According to HSE06 ΔSCF on r2SCAN+rVV10 geometries, a surface Zr atom (bonded to 6 O, and to O of the adsorbate; 1.4 Å below the adsorbate-free surface's top heavy atom; one of 2 alike) beside reacted EtCOOH (split into C3H5O2 (on Zr) and H (on O)) on clean monoclinic ZrO2(-111) slab (at a coverage of 0.75/nm²) (remark: its lab check passed, but had no case like this; its calibration, in a metal, may not carry over; other products may be lower; less sure for a transition metal in a compound) has a BE(Zr 3d5/2) relative to E_vac of the surface prior to adsorption (single-line experimental calibration) of 186.75 eV.